LaCu2SbAs in P4/nmm; DFT (r2SCAN); volume per atom 20 Å^3/atom
LaNi3In2 in P-62m; DFT (r2SCAN); formation energy from the elements -0.3 eV per atom
La2NiPdZn4 in Amm2; DFT (r2SCAN); D(E$_{F}$) 0.44 per eV per atom
Al$_{2}$VBr$_{8}$ in C2/c, No. 15; r2SCAN+U+rVV10; largest local spin moment inside an integration sphere 2.59 Bohr magnetons
Hf3Ti3NiSb2 in P-62m; DFT (r2SCAN); Bader partial charge averaged over Hf sites 1.01 e; Bader partial charge averaged over Ti sites 1.01 e; Bader partial charge averaged over Ni sites -2.25 e; Bader partial charge averaged over Sb sites -1.91 e
Ca$_{5}$In$_{2}$As$_{6}$ in Pbam, No. 55; r2SCAN+rVV10; shear modulus 34.3 GPa; E 84.8 GPa; Poisson's ratio ν 0.23; ρ 4.49 g/cc; B 53.1 GPa; A^U 0.17
CsSrRuCl$_{6}$ in P312, No. 149; r2SCAN+rVV10; net magnetization 0.0 Bohr magnetons per atom
Mg$_{2}$Au$_{4}$ZnIn in R$\bar{3}$m, No. 166; DFT (r2SCAN); per-atom electron population of the occupied Au(5d) states 9.8; E$_{F}$-referenced center of mass of the occupied Au 5d partial DOS -5.11 eV; per-atom electron population of the occupied Zn(3d) states 10; E$_{F}$-referenced center of mass of the occupied Zn 3d partial DOS -7.79 eV; per-atom electron population of the occupied In(5s) states 1.5; E$_{F}$-referenced center of mass of the occupied In 5s partial DOS -6.18 eV
ScInSn in P2$_{1}$/c, No. 14; DFT (r2SCAN); volume per atom 24 Å^3/atom
Rb2PbUSe4 in P2/m; r2SCAN+rVV10 shifted to the HSE06 gap; refractive index n (λ → ∞) 2.36; optical permittivity ε$_{opt}$ 5.56; refractive index at a wavelength of 589 nm 2.52; birefringence Δn at long wavelengths 0.220; optical birefringence at 589 nm 0.310; threshold energy for direct absorption of 1 per micrometer 2.48 eV
BaZnZr$_{2}$N$_{4}$ in Cmcm, No. 63; hybrid DFT (HSE06); computed energy band gap 1.5 eV
P2O5 in Fdd2; DFT (r2SCAN); shear modulus 25.3 GPa; E 63.6 GPa; Poisson's ratio ν 0.25; ρ 2.66 g/cc; B 32.3 GPa; A^U 4.4; vs experiment: density = 2.72 g/cm³ (O-form, orthorhombic); P2O5 (amorphous): shear modulus = 12.1 GPa, Young's modulus = 31.3 GPa (293 K), Poisson's ratio = 0.29 (293 K), bulk modulus = 24.8 GPa (293 K)
YbTaO4 in C2/c; DFT (r2SCAN); N$_{v}$ at room temperature 1.1e+20 cm^-3; energy offset ΔE to the next same-spin valence band 0.01 eV; energy spacing ΔE between the α- and β-spin valence-band tops 0.28 eV
Sc$_{4}$Ru$_{2}$PdIn in R$\bar{3}$m, No. 166; DFT (r2SCAN); mean Bader basin volume V$_{Bader}$ of Sc 10.8 Å³; mean Bader basin volume V$_{Bader}$ of Ru 26.4 Å³; mean Bader basin volume V$_{Bader}$ of Pd 23.7 Å³; mean Bader basin volume V$_{Bader}$ of In 24.2 Å³
Ti$_{4}$AsN$_{3}$ in P6$_{3}$/mmc, No. 194; DFT (r2SCAN); NN Ti–N separation 2.10 angstrom; NN Ti–As separation 2.58 angstrom
Hf$_{3}$AlCN in P$\bar{3}$m1, No. 164; DFT (r2SCAN); ω$_{p}$ 3.06 eV; Fermi velocity v$_{F}$ (rms) 4.00 ×10⁵ m/s; product of resistivity and mean free path 22.5 ×10⁻¹⁶ Ω m²; ħω_p,min 1.81 eV; Drude plasma energy (maximum over directions) 3.52 eV; ρ$_{0λ}$ along the best axis 17.4 ×10⁻¹⁶ Ω m²
B1 MgO; DFT (r2SCAN); Bader partial charge averaged over Mg sites 1.74 e; Bader partial charge averaged over O sites -1.74 e
Cs2HfSeS2 in Cmcm; r2SCAN+rVV10 shifted to the HSE06 gap; refractive index n (λ → ∞) 2.12; optical permittivity ε$_{opt}$ 4.50; refractive index at a wavelength of 589 nm 2.24; birefringence Δn at long wavelengths 0.118; optical birefringence at 589 nm 0.199; ν$_{d}$ 10
Ni$_{9}$Ge$_{2}$Si in P4/mmm, No. 123; DFT (r2SCAN); CIE 1976 lightness 86; redness (a*) -1; CIE 1976 b* coordinate 7; CIELAB chroma 7
Sc$_{2}$Mg$_{3}$Cu$_{4}$ in P$\bar{3}$m1, No. 164; DFT (r2SCAN); electric field gradient V$_{zz}$ at Sc 0.37 ×10²¹ V/m²; asymmetry parameter of the electric field gradient at Sc 0.00; Sc NQCC (absolute value) 1.97 MHz; maximum scandium nuclear quadrupole resonance (NQR) frequency 0.423 MHz
SmDyNBrCl$_{2}$ in C2/m, No. 12; r2SCAN+rVV10; ΔE(VB1–VB2) 0.49 eV
Ba$_{2}$ScF$_{8}$ in C2/m, No. 12; r2SCAN shifted to the HSE06 gap; refractive index n (λ → ∞) 1.63; optical permittivity ε$_{opt}$ 2.66; refractive index at a wavelength of 589 nm 1.88; birefringence Δn at long wavelengths 0.131; optical birefringence at 589 nm 0.092; threshold energy for direct absorption of 1 per micrometer 2.14 eV
MgHgSe$_{2}$ in Pmn2$_{1}$, No. 31; r2SCAN+rVV10; Bader partial charge averaged over Mg sites 1.65 e; Bader partial charge averaged over Hg sites 0.44 e; Bader partial charge averaged over Se sites -1.04 e
K2CaPaS4 in P2/m; r2SCAN+rVV10; computed direct gap E$_{g}$^dir 0.74 eV; computed E$_{gap}$ with SO coupling 0.59 eV
Cu$_{2}$Mn$_{3}$Cr(PO$_{4}$)$_{6}$ in P1, No. 1; r2SCAN+U; energy above the ground-state hull 48 meV atom⁻¹; ρ 3.63 g/cc
Ti$_{2}$IrAu$_{2}$ in Cmmm, No. 65; DFT (r2SCAN); total DOS at the Fermi energy calculated with SOC 0.72 per eV per atom
LiCeSn$_{2}$Br$_{8}$ in P2/m, No. 10; r2SCAN+U shifted to the HSE06 gap; threshold energy for direct absorption of 1 per micrometer 3.72 eV; computed E$_{onset}$ − E$_{g}$ 0.33 eV; threshold energy for direct absorption of 10 per micrometer 4.49 eV; α$_{dir}$(589 nm) 0.00 per μm; η$_{max}$ of an ideal 0.5 μm thick solar cell (direct transitions only) 0.6 %
Ca$_{2}$LaNi$_{2}$Pt$_{7}$ in R$\bar{3}$m, No. 166; DFT (r2SCAN); La NQCC (absolute value) 42.8 MHz; maximum lanthanum nuclear quadrupole resonance (NQR) frequency 9.18 MHz; electric field gradient V$_{zz}$ at Ni 0.79 ×10²¹ V/m²; asymmetry parameter of the electric field gradient at Ni 0.00; Ni NQCC (absolute value) 3.08 MHz; maximum nickel nuclear quadrupole resonance (NQR) frequency 1.54 MHz
Y$_{2}$Au$_{4}$Zn$_{3}$ in Cmce, No. 64; DFT (r2SCAN); real relative permittivity (n² − k²) at 633 nm -11; imaginary part of the relative permittivity at 633 nm 18
La$_{6}$SnS$_{4}$ in Cmcm, No. 63; r2SCAN+rVV10; Bader partial charge averaged over La sites 1.39 e; Bader partial charge averaged over Sn sites -1.97 e; Bader partial charge averaged over S sites -1.59 e
ScPt$_{3}$Al$_{2}$ in P6$_{3}$/mmc, No. 194; DFT (r2SCAN) (remark: metallic, and in good metals electrons carry most of the heat); Pugh's ductility index (B/G) 2.17; longitudinal sound velocity v$_{L}$ 4.84 km/s; transverse speed of sound 2.59 km/s; Debye velocity 2.89 km/s; Debye temperature θ$_{D}$ 342 K; κ$_{min}$ 0.88 W/mK
Cs2TiBr4 in I4/mmm; hybrid DFT (HSE06); computed energy band gap 2.7 eV